DFT results

Formula	Case	Functional	Remark	Atoms-in-molecules (AIM) charge on Zn in the ground state [e]	q_Bader(Zn) with the core hole (hole charge included) [e]
hydroxylated (0001) surface of wurtzite ZnO with 5.6 bridging OH groups per nm²	surface Zn atom (bonded to 3 O, and to C of the adsorbate; 1.1 Å below the adsorbate-free surface's top heavy atom) beside intact adsorbed CO, surface coverage 0.92 nm⁻²	r2SCAN on r2SCAN+rVV10 geometries	the slab has an unscreened polarization field; a bond of the surface opens	1.11	1.64